{"compound": "ordered Hf₂.₅Zr₀.₅Se₄", "space_group": "No. 1", "system": "-1% [001] uniaxial strain", "method": "MVS", "computed band gap E_g [eV]": 0.00}